{"compound": "AsClFe2", "system": "2D sheet, +0.8% uniaxial strain along a shortest lattice vector", "method": "DFT-PBEsol", "net spin moment [μB per atom]": 1.2}
{"compound": "O2V", "space_group": "Pnma", "method": "DFT-PBE", "net spin moment [μB per atom]": 0.3}
{"compound": "L10 GaMn", "space_group": "P4/mmm", "system": "spins ferromagnetic", "method": "DFT-PBE", "net spin moment [μB per atom]": 1.2}
{"compound": "AgCuNiPt", "space_group": "Pmmm", "method": "DFT-PBE", "remark": "doubtful", "net spin moment [μB per atom]": 0.1}
{"compound": "AlMnRu2", "space_group": "I4/mmm", "system": "-2% biaxial strain in the (001) plane", "method": "DFT (LDA)", "net spin moment [μB per atom]": 0.0}
{"compound": "CrNaO2", "space_group": "C2/m", "system": "+1.5% biaxial strain in the (001) plane", "method": "PBE+U", "net spin moment [μB per atom]": 0.0}
{"compound": "Cu2O4Si", "space_group": "I41/amd", "system": "+0.8% biaxial strain in the (001) plane", "method": "DFT-PBE", "net spin moment [μB per atom]": 0.3}
{"compound": "HfS4V", "system": "2D sheet, on the lattice of HfVSe4", "method": "DFT-PBE", "net spin moment [μB per atom]": 0.0}
{"compound": "Hf2VWMn4", "space_group": "R-3m", "method": "DFT-PBEsol", "net spin moment [μB per atom]": 0.0}
{"compound": "CrMnO4", "space_group": "P21/m", "expt.": "Mn0.5Cr0.5O2 (alloy, orthorhombically distorted rutile, CaCl2 type, Pnnm): saturation moment per atom 0.107 μB", "method": "DFT-PBEsol", "net spin moment [μB per atom]": 0.8}
{"compound": "HfO8Ta2Ti", "space_group": "Pm", "system": "at 8 GPa", "method": "AM05", "net spin moment [μB per atom]": 0.1}
{"compound": "Co5Fe8Pd3", "space_group": "Cmm2", "system": "-3% biaxial strain in the (001) plane", "method": "DFT-PBE", "net spin moment [μB per atom]": 1.9}
{"compound": "MnNaO2", "space_group": "P-1", "system": "at 4.5 GPa", "method": "AM05", "net spin moment [μB per atom]": 0.0}
{"compound": "Ni4FeRu3", "space_group": "R-3m", "system": "at 5 GPa", "method": "DFT-PBE", "net spin moment [μB per atom]": 0.5}
{"compound": "NiO", "space_group": "P63/mmc", "method": "DFT-PBEsol", "net spin moment [μB per atom]": 0.2}
{"compound": "Mo3S5Se3Ta", "space_group": "P3m1", "system": "+1% biaxial strain in the (0001) plane", "method": "r²SCAN+rVV10", "net spin moment [μB per atom]": 0.1}
{"compound": "B2FeMo", "space_group": "I41md", "method": "WC", "net spin moment [μB per atom]": 0.4}
{"compound": "CoGaAl2O6", "space_group": "R3", "method": "PBE+U", "net spin moment [μB per atom]": 0.0}
{"compound": "Mn2OSe", "space_group": "P-4m2", "method": "mBJ", "net spin moment [μB per atom]": 0.0}
{"compound": "Na2CaCo2F8", "space_group": "R-3m", "method": "PBE+U", "net spin moment [μB per atom]": 0.5}
{"compound": "Cr2Ge6Ti", "space_group": "C222", "method": "rSCAN", "net spin moment [μB per atom]": 0.4}
{"compound": "MnN3Th2", "space_group": "C2/m", "method": "optB86b-vdW", "net spin moment [μB per atom]": 0.0}
{"compound": "NiO4SbTl", "space_group": "R-3", "method": "DFT-r2SCAN", "net spin moment [μB per atom]": 0.0}
{"compound": "O6Pb2RuTi", "space_group": "Pmm2", "method": "DFT-r2SCAN", "net spin moment [μB per atom]": 0.2}